Simulation summary

TiRh$_2$Al [I4/mmm]
functional: HSE12s
mean density of states in a window of roughly ±0.4 eV centred on E$_F$: 0.246 states/eV per atom

Cr$_2$Rh [Fd$\bar{3}$m], vanadium replacing Cr, 1/16 substitution
functional: MS0
mean density of states in a window of roughly ±0.4 eV centred on E$_F$: 0.711 states/eV per atom

TaW$_2$Mo [Fm$\bar{3}$m], neutral Ta-site vacancy, supercell size: 32 atoms
functional: DFT-PBEsol
mean density of states in a window of roughly ±0.4 eV centred on E$_F$: 0.587 states/eV per atom

NbNi14Zn [P4/mmm]
functional: DFT-PBEsol
mean density of states in a window of roughly ±0.4 eV centred on E$_F$: 1.339 states/eV per atom
spin polarization P close to the Fermi level: -40.84 %
largest atomic spin magnetic moment: 0.726 μ_B

TiIrCuAl [F$\bar{4}$3m]
functional: HSE12s
mean density of states in a window of roughly ±0.4 eV centred on E$_F$: 0.560 states/eV per atom

TaRuCu2 [I4/mmm], Mo substituting for Ru, 1 in 9
functional: OFR2
mean density of states in a window of roughly ±0.4 eV centred on E$_F$: 0.436 states/eV per atom

Ba$_2$Ga$_3$Sn$_5$ [P$\bar{4}$m2]
functional: rev-vdW-DF2
mean density of states in a window of roughly ±0.4 eV centred on E$_F$: 0.448 states/eV per atom

WMoO$_4$ [C2/m], In replacing Mo, 1/6 substitution
functional: r2SCAN+SOC
mean density of states in a window of roughly ±0.4 eV centred on E$_F$: 0.332 states/eV per atom

PdSn$_5$ [Fmmm]
functional: AM05
mean density of states in a window of roughly ±0.4 eV centred on E$_F$: 0.439 states/eV per atom

full-Heusler FeCo$_2$Ga, W replacing Ga, 1/8 substitution
functional: DFT-r2SCAN
mean density of states in a window of roughly ±0.4 eV centred on E$_F$: 0.275 states/eV per atom
spin polarization P close to the Fermi level: 26.43 %
total magnetization of the cell: 43 μ_B
largest atomic spin magnetic moment: 3.033 μ_B

layered perovskite Sr2RuO4 [I4/mmm], Y substituting for Ru, 1 in 5
functional: DFT-PBEsol
mean density of states in a window of roughly ±0.4 eV centred on E$_F$: 0.415 states/eV per atom

Mg8Ag2In [Imm2], Ga substituting for In, 1 in 4
functional: DFT-r2SCAN
mean density of states in a window of roughly ±0.4 eV centred on E$_F$: 0.298 states/eV per atom

CsCl-type PdIn
functional: r2SCAN+SOC
mean density of states in a window of roughly ±0.4 eV centred on E$_F$: 0.312 states/eV per atom

CaPtGe [Imm2]
functional: r2SCAN+SOC
mean density of states in a window of roughly ±0.4 eV centred on E$_F$: 0.364 states/eV per atom

Y2Pd9Te [P4/mmm]
functional: DFT-PBEsol
mean density of states in a window of roughly ±0.4 eV centred on E$_F$: 0.537 states/eV per atom

Hf$_2$TiSe$_4$Te$_2$ [C2/m], Y replacing Hf, 1/6 substitution
functional: HSE06+D3(BJ)
mean density of states in a window of roughly ±0.4 eV centred on E$_F$: 0.154 states/eV per atom